* O vacancy with added N near the amorphous Al2O3/amorphous InGa3Zn2O8 interface, 2.6 Å into the a-InGa3Zn2O8 from interface 1: TASK (remark: one site in one model; a metastable level in HSE06; the same calculation in HSE06 missed its lab check) transition level above valence band of amorphous InGa3Zn2O8 (+1/0) 1.70 eV
* the aqueous cleavage of the Si-O bond of Si(CH3)-O at a corner of the cage Si4O6, whose other corners bear H (a cluster model of a low-k organosilicate) by HF2⁻, 3 further explicit waters, etchant at 1 mol/L, associative path: PBE0-D3(BJ)/SMD//B3LYP-D4 (remark: this method missed its lab check) Gibbs energy of the reactant complex relative to the separated reactants (25 °C) 31.6 kJ/mol, Gibbs energy of the first transition state relative to the separated reactants (Si-F forms, 25 °C) 53.4 kJ/mol, Gibbs energy of the intermediate relative to the separated reactants (adduct, 25 °C) 35.9 kJ/mol, Gibbs energy of the second transition state relative to the separated reactants (Si-O breaks and 2 H transfers, 25 °C) 41.5 kJ/mol, Gibbs energy of the product complex relative to the separated reactants (25 °C) -40.9 kJ/mol
* ZnO (wurtzite), (0001) film, equibiaxial in-plane strain +2%, uniformly polarized single domain: DFT-LDA (remark: not checked against measurements; may be wrong, to judge by measurements) piezoelectric constant d33,f of a clamped film (along its normal) 8.14 pm/V
* clean C54-TiSi2(001) slab, O atom (bonded to C, and to Si and Ti of the surface) of intact adsorbed acetic acid, areal coverage of 0.64 per square nanometer: RPBE ΔSCF on r2SCAN+rVV10 geometries (remark: its lab check passed, but had no case like this; the thin slab distorts; the surface is metastable, as it has a lower form) core-level O 1s binding energy (from the Fermi level, calibrated to one measured line) 532.01 eV
* isolated neutral Na–P atom pair, most stable electronic state found, E = 0 for the dissociated atoms: scalar-relativistic CCSD(T) (remark: not checked against measurements) interaction energy (1.4 Å apart) 10.27 eV, interaction energy (1.5 Å apart) 7.573 eV, interaction energy (1.6 Å apart) 5.589 eV, interaction energy (1.8 Å apart) 2.483 eV, interaction energy (2 Å apart) 0.634 eV, interaction energy (2.2 Å apart) -0.499 eV
* wurtzite Al0.75Sc0.25N co-doped with Mg (4.17% of cation sites) and Zr (4.17% of cation sites), zero pressure, one Al32Sc12Zr2Mg2N48 SQS: r2SCAN+rVV10 (remark: this method missed its lab check) optical permittivity perpendicular to c 4.96, optical permittivity along c 5.20
* Co solute at the (10-12)[1-210] symmetrical tilt grain boundary in hcp Ru, X_Ru substitutional at the GB, distance to GB plane 1.3 Å, one X atom per 0.69 nm²: r2SCAN meta-GGA (remark: this method missed its lab check) segregation energy from a substitutional site in bulk Ru (negative if bound) -0.17 eV
* wurtzite GaN [P63mc], Sc on Ga's site next to interstitial H, net spin 1 μB at charge 0 and 0 μB at charge -1: HSE06 + one-dimensional multiphonon theory (remark: one charge is never the lowest (negative U); the pair isn't bound at some charges; from an extrapolated curve; other routes probably dominate; such values missed their lab check badly, and real capture can be far faster) direct multiphonon capture cross-section at 300 K (hole capture at charge -1) 2.1e-16 cm², direct multiphonon capture cross-section at 150 K (hole capture at charge -1) 2.3e-16 cm², direct multiphonon capture cross-section at 450 K (hole capture at charge -1) 3e-16 cm², direct multiphonon capture coefficient at 300 K (hole capture at charge -1) 2.1e-09 cm³/s, activation energy of the capture cross-section near 300 K (hole capture at charge -1) 0.01 eV
* TiN(111), with a full layer of O in the places of the next N, and H on one O in three, Si atom (in C3H9Si; bonded to 3 C, and to O of the surface) of the adsorbed product of the step O-H* + SiMe3(NMe2) → O-SiMe3* + HNMe2, coverage 1.08 per nm²: RPBE ΔSCF on r2SCAN+rVV10 geometries (remark: not checked against measurements; an idealized termination; the product may have lower forms; the hole is probably overscreened in this small cell) core-level Si 2p3/2 binding-energy shift (relative to Si bonded to N and 3 C in gaseous SiMe3(NMe2), after adding the adsorbate-free surface's work function) -1.27 eV
* Ti_Hf defect in an MIM stack of orthorhombic Hf0.5Zr0.5O2 between TiN(111) electrodes with an excess of 5.6 O/nm², o-phase Hf0.5Zr0.5O2, distance to outer electrode plane 7.7 Å (interface 1), site CN = 7 (O), 6.3×10¹³ cm⁻²: r2SCAN meta-GGA (remark: one site in one model; a level is partly filled, so the charge isn't a whole one) number of Bader electrons that the electrode gains from the defect -0.38, Bader charge of the Ti atom 2.05 e
* Ga dangling bond (backed by two As and one O) with added F near the interface of Al2O3 on cation-terminated In0.5Ga0.5As(001), in In0.5Ga0.5As, 0.3 Å from the lower cation-terminated In0.5Ga0.5As(001)/Al2O3 interface (no. 2): HSE06 hybrid DFT (remark: one site in one model; the passivant also bonds to other atoms) net spin moment (charge state 0) 0.00 μB, length of the F atom's shortest bond, to Ga (charge state 0) 1.866 Å, intrinsic atomic orbital (IAO) charge of the F atom (charge state 0) -0.50 e
* isolated neutral W–Hg atom pair, most stable electronic state found, E = 0 for the dissociated atoms: scalar-relativistic PBE0 (remark: not checked against measurements; lacks spin-orbit coupling, which matters here) interaction energy (2 Å apart) 5.030 eV, interaction energy (2.2 Å apart) 1.779 eV, interaction energy (2.4 Å apart) 0.347 eV, interaction energy (2.6 Å apart) -0.216 eV, interaction energy (2.8 Å apart) -0.379 eV
* substitutional F at the O site in a-InGaZnO with In:Ga:Zn = 5:1:6, on a threefold O site with In neighbors at 2.14, 2.20 and 2.21 Å in the pristine host, Fermi energy at the conduction band edge, with respect to ½F2 and ½O2: r2SCAN meta-GGA (remark: a learned potential made the glass; not checked against measurements; one site in one model) formation energy (charge +1) -1.82 eV
* bare W(110) surface, reaction Ru(C6H6)(chd) → C12H13Ru* + H* (by C-H scission; Ru(C6H6)(chd) = (benzene)(1,3-cyclohexadiene)ruthenium), simulation cell cross-section 1.13 nm²: r2SCAN+rVV10 (remark: this method missed its lab check on barriers; crowded by its periodic images; the adsorbed molecule has a nearly broken bond) activation barrier (from the adsorbed state) 1.16 eV
* 4H-SiC [No. 186], oxygen interstitial next to interstitial carbon (O_i–C_i), 4H polytype, charge 0, C1 symmetry, local vibrational mode: the 3rd highest of 6, shared by the defect's C and O: r2SCAN meta-GGA isotope shift of the harmonic wavenumber (¹³C in place of ¹²C at the defect's C) -3.9 cm-1, isotope shift of the harmonic wavenumber (¹⁸O in place of ¹⁶O at the defect's O) -26.8 cm-1, isotope shift of the harmonic wavenumber (¹³C in place of ¹²C at a C 1.48 Å from the defect's O) -7.5 cm-1
* CHBr2⁺ → Br⁺ + CHBr in the gas phase: ωB97M-V//ωB97X-D3(BJ) (remark: not checked against measurements; a ground state's spin is unsure) dissociation energy at 0 K 6.57 eV
* SiOCH, modeled as methylated amorphous SiO2 with 2.8 Si-CH3 and 1.4 OH per nm², reaction Ru(tmm)(CO)3 → Ru(tmm)(CO)2* + CO (Ru(tmm)(CO)3 = tricarbonyl(trimethylenemethane)ruthenium) at a full inhibitor layer of octylphosphonic acid (bound by OctPO3H2 + OH* → PC8H18O3* + H2O; 0.7 per nm²), 1.45 nm² surface unit cell, gas-phase pressure of 10 Pa: transition-state theory on HSE06-D3(BJ)//r2SCAN+rVV10 (remark: not checked against measurements; a spectator ligand has slipped on or left its metal; from a constrained structure, not a true saddle; one patch of a glass that a learned potential made; the constraint may raise the top; the slab may have a lower form; the true top may be higher; with estimated vibrations) log10 of the rate constant of the reaction from the adsorbed state in s⁻¹ (250 °C) -10.6
* reaction Rh(cod)(Cp)* → Rh(cyclo[CCHCHCHCH])(cod)* + H* on Rh(111) precovered with 3.8 NH per nm², 1.57 nm² cell, cod: 1,5-cyclooctadiene: r2SCAN+rVV10//rev-vdW-DF2 (remark: the same calculation in rev-vdW-DF2 missed its lab check on clean surfaces' barriers; the slab's lower magnetic state isn't used) activation barrier from the adsorbed reactant 0.13 eV
* SiCl3CH2CHCH2* dissociation to SiCl2CH2CHCH2* + Cl* on Si-terminated PtSi(011) (cell axes ordered b < a < c): harmonic transition-state theory on r2SCAN+rVV10//rev-vdW-DF2 (remark: the same calculation in rev-vdW-DF2 missed its lab check on barriers) log10 of the forward rate constant in s⁻¹ (200 °C) 2.9, log10 of the forward rate constant in s⁻¹ (300 °C) 4.7, log10 of the forward rate constant in s⁻¹ (400 °C) 5.9, log10 of the backward rate constant in s⁻¹ (300 °C, per site at unit coverages) -5.7, log10 of the reaction probability per collision from the gas (300 °C) 0.0
* Al3YN4 [No. 8], zinc substituting for yttrium (Zn_Y), ordered alloy: DD-RSH-CAM (remark: this method missed its lab check on levels) emission width at 300 K (electron capture at charge 0) 0.59 eV
* CH2NH adsorbed on the Al-terminated Al3Ta(110) surface: RPBE//rev-vdW-DF2 (remark: the same calculation in rev-vdW-DF2 missed its lab check on binding energies) harmonic free energy of adsorption at 10 Pa (200 °C) 0.55 eV, harmonic free energy of adsorption at 10 Pa (300 °C) 0.82 eV, harmonic free energy of adsorption at 10 Pa (400 °C) 1.10 eV
* amorphous InGaZnO4 of low density (5.53 g/cm³), In atom (neighbours O at 2.11, 2.12, 2.14, 2.23, 2.29 and 2.32 Å; nearest metal Ga at 3.07 Å; 5.43 Å from the defect) at an O vacancy (charge +1; the missing O was bonded to 3 In; nearest metals In at 2.1 Å, In at 2.3 Å, In at 2.4 Å, Ga at 3.6 Å and Zn at 3.7 Å): LAK on r2SCAN geometries (remark: not checked against measurements; a learned potential made the glass; the isotropic part lacks core polarization; this form is never the stable one in HSE06) isotropic ¹¹⁵In hyperfine coupling 102 MHz, principal ¹¹⁵In hyperfine value (smallest in size) 100 MHz, principal ¹¹⁵In hyperfine value (middle in size) 101 MHz, principal ¹¹⁵In hyperfine value (largest in size) 106 MHz
* an isolated pair of neutral Mg and Rb atoms, lowest electronic state found, classical scattering by the repulsive part of the potential, by centre-of-mass energy: scalar-relativistic PBE0 (remark: not checked against measurements) momentum-transfer cross section (at 100 eV) 3.74 Å², momentum-transfer cross section (at 300 eV) 2.00 Å², momentum-transfer cross section (at 1000 eV) 0.972 Å², momentum-transfer cross section (at 3000 eV) 0.441 Å²
* acetic acid adsorbed on diamond(100)-(2×1), with one H on each dimer atom, undissociated, 0.99 molecules/nm²: r2SCAN+rVV10 deformation energy of the surface 0.00 eV, deformation energy of the adsorbate 0.00 eV, interaction energy of the deformed adsorbate and surface -0.31 eV, nonlocal dispersion term of the adsorption energy -0.21 eV
* LiF(100), reaction Li* + F* + H2(g) → LiH* + HF(g) at a top Li atom (originally bonded to 5 F), 1.18 nm² cell: rev-vdW-DF2//r2SCAN+rVV10 (remark: not checked against measurements) reaction energy of the ligand's uptake 2.56 eV
* (100)-oriented Si slab with a 2×1 reconstruction and every dimer atom singly terminated by F, one impact of a neutral 25 eV Ar atom, incident along the normal, on a line that passes 1.28 Å from F 1.5 Å above the top and 1.26 Å from Si at the top, slab at 0 K, depths below the host's highest atom, negative above it: r2SCAN molecular dynamics (remark: one trajectory, not a mean) gain in potential energy (at 245 fs) 14.85 eV, gain in potential energy (at 410.5 fs) 11.23 eV
* amorphous In-Ga oxide (In:Ga = 1:1), O atom (bonded to 2 In and 1 Ga; 2.85 Å from the defect) at an O vacancy (charge +2; the missing O was bonded to 2 In and 1 Ga; nearest metals In at 2.1 Å, In at 2.7 Å, Ga at 3.0 Å, Ga at 3.1 Å and Ga at 3.2 Å): r2SCAN meta-GGA (remark: such values missed their lab check; a learned potential made the glass; includes a lasting rearrangement of the glass) quadrupole coupling C_Q of ¹⁷O 5.87 MHz, field-gradient asymmetry η 0.30
* gaseous Ru(CO)(CNMe), name: carbonyl(methyl isocyanide)ruthenium: ωB97M-V//ωB97X-D3(BJ) (remark: not checked against measurements; a ground state's spin is unsure) vertical ionization energy 6.53 eV, vertical electron affinity 0.35 eV, adiabatic electron affinity 0.77 eV
* free-standing (01-11) film of 6 cation layers cut from hexagonal (P-3m1) La2O3, Miller indices referred to a 3.9 × 3.9 × 6.1 Å cell, 2×1 surface cell, 1 H2O adsorbed per 55 Å² cell on each surface: r2SCAN+rVV10 (remark: not checked against measurements; sensitive to the arrangement of H; the k-mesh can miss a band edge) ionisation energy (mean of both faces) 5.24 eV, electron affinity (mean of both faces) 1.08 eV, calculated band gap (counting any surface states) 4.16 eV
* the gas-phase dissociative ionization e⁻ + ZrEtCl → ZrEt⁺ (rearranged) + Cl + 2 e⁻: ωB97M-V//ωB97X-D3(BJ) (remark: not checked against measurements; a ground state's spin is unsure) thermochemical threshold energy at 0 K 11.05 eV
* hexagonal 2H-WS2 (P63/mmc) with W sites 2% occupied by Ta (3.7×10²⁰ dopants/cm³), layered bulk crystal, periodic neutral dopants, pristine r2SCAN+rVV10 cell, no SOC: r2SCAN on r2SCAN+rVV10 geometries (remark: the same calculation in HSE06 missed its lab check) optical effective mass of the holes 0.726 m_e, unscreened plasma energy 0.836 eV
* zinc-blende GaAs [F-43m], O on As's site, with the pure elements as reservoirs: HSE06 hybrid DFT (remark: not checked against measurements) formation energy with Fermi level in mid gap -0.19 eV, most stable charge with Fermi level in mid gap 1 e, formation energy with Fermi level at valence band top (charge +1) -0.87 eV, formation energy with Fermi level at valence band top (charge -1) 1.06 eV